Simulation summary

compound, case, method, remark, result
"bcc W Σ9 (114)[1-10] symmetric tilt grain boundary, B diffusion", -, RPBE, the same calculation in r2SCAN missed its lab check, B interstitial migration barrier along [1-10] 2.04 eV; B interstitial migration barrier along [22-1] 4.10 eV
"H-Si(100) surface (2×1, 1 H on each dimer atom)", "etch step H2O2(g) → H2O (near the surface, with no covalent bond to it) + O (on the site's neighbour Si and the site's own Si), with the surface's Si-Si (the named bond) parted (the first reaction of H2O2 near the Si-Si back bond of (*Si)2(*SiH)Si(OH)), 1.18 nm² slab model", r2SCAN+rVV10, -, zero-point energy term ΔZPE in the reaction barrier from the adsorbed state -0.07 eV; ZPE correction to the transition-state energy relative to the separated reactants 0.00 eV; ΔZPE for reactant adsorption 0.07 eV; change in zero-point energy from the separated reactants to the product 0.06 eV
β-Si3N4(0001) carrying 6.0 F nm⁻² and 6.0 NH nm⁻², "Al atom (bonded to 3 C, and to F of the surface) of intact adsorbed AlEt3, θ = 0.67 nm⁻²", r2SCAN on r2SCAN+rVV10 geometries, "at best metastable, as a reacted form is lower", ground-state Bader charge of Al 2.28 e; atoms-in-molecules (AIM) charge on Al with the core vacancy present and its charge counted 2.32 e; increase in the adsorbate's Bader electron population with the core hole (an overestimate of the charge transfer) 0.09
a-InGaO (In:Ga = 2:1), "O atom (bonded to 2 In and 1 Ga at 1.77 to 2.11 Å), sample 4, generated by quenching, no defect introduced", r2SCAN with semicore states, "such values missed their lab check; a learned potential made the glass; the sign means little, as η is near 1", ¹⁷O QCC (C_Q) 5.03 MHz